{"formula": "CdTe (cadmium telluride)", "sg": "F-43m, No. 216", "case": "under uniaxial strain perpendicular to (111), in-plane lattice parameters fixed", "xc": "HSE06 on r²SCAN geometries", "remark": "on a coarse k-mesh that may miss the band edges", "band-gap energy at the highest point of the r2SCAN stress–strain curve [eV]": 0.97}